First-principles data

PBEsol predicts that the band of the O-H stretch of OH bonded to Hf (the lower in wavenumber of 2 such; one mode per cell) at the reacting site after the step O-H* + O-Hf(OH)3* → (O)2Hf(OH)2* + H2O (earlier: HfCl4 binds at O-H and loses Cl as HCl, then H2O replaces the grafted group's Cl with OH, releasing HCl (three times)) on amorphous SiO2 with 4.1 OH per nm² (1.5 nm² cell) (remark: one small patch, and a learned potential made the glass; the product may have lower forms) has an average length of the stretching bonds of 0.971 angstrom.